DFT results

compound, space group, system, method, remark, energy of cleavage [J/m2]
Bi2 Mn1 Te4, R-3m, "nanosheet, 1L", PBE+D3(BJ), not the ground state, 0.4
hexagonal ZnIn2S4, P6_3mc, "nanosheet, 2L", r2SCAN+D3(BJ), -, 0.7
Bi2 S1 Se2, R-3m, "nanosheet, 2L", PBE+D3, -, 0.4
YBr3, C2/m, "sheet, 1 layer", PBE+D3(BJ), -, 0.2